Calculated properties

Mg₃InPt₄Zn₄ (Pmm2); PBEsol; average nearest-neighbor distance around In (CN = 16) 3.065 Å